Computed values

## GaAs (P63/mmc)
WC results
calculated VBM–CBM gap: 0.0 eV
experiment: GaAs (F-43m): band gap = 1.43 eV (bulk)

## CaGeIn<sub>4</sub>O<sub>8</sub> (No. 160)
HSE results
volume per atom: 14 A^3/atom

## Sc2Se2O6ClF (Pm)
GGA-PBEsol results
directionally averaged hole effective mass (harmonic mean): 3.230 m_e
modulus of rigidity (Hill average): 20.32 GPa
polycrystalline Young's modulus (Hill): 52.69 GPa
highest Γ-point phonon frequency of the simulation cell: 855.1 cm-1
Poisson's ratio (Voigt–Reuss–Hill average): 0.296
longitudinal acoustic velocity (polycrystalline average): 4.594 km s⁻¹

## CsCd<sub>2</sub> (No. 74)
r²SCAN results
remark: doubtful: two programs disagree under PBEsol
average nearest-neighbor distance: 3.297 Å
lattice parameter c: 8.809 Å
mean distance d<sub>avg</sub> of the 4 nearest atoms from the Cd site: 3.152 Å